DFT results

Within r2SCAN, monoclinic lithium zirconium oxide is found to have a bulk elastic modulus of 110 GPa.